Simulation summary

[r2SCAN] As on the Si site at the (101) twin boundary in C54 TiSi2, most stable site, one solute atom per 0.80 nm², with a the shortest axis and c the longest: r_min(As–Ti) measured from the solute = 2.52 angstrom, r_min(As–Si) measured from the solute = 2.59 angstrom, As solute charge from Bader analysis = -1.00 e, Voronoi volume of the As solute = 14.2 Å^3